First-principles data

At the DFT-PBEsol level, LaW2SiGeC (P4mm) shows a density of states within about 0.4 eV of the Fermi level of 0.443 states/eV per atom, a highest zone-centre vibration of the computed cell of 743.8 cm⁻¹ and an energy of mixing from LaW2Si2C and LaW2Ge2C in the P4/mmm structure of -6.146 meV/atom.
At the DFT (LDA) level, Ni3In (P63/mmc) shows a density of states within about 0.4 eV of the Fermi level of 1.215 states/eV per atom, a spin polarisation near the Fermi level of -9.65 % and a largest spin moment on one atom of 0.101 μB.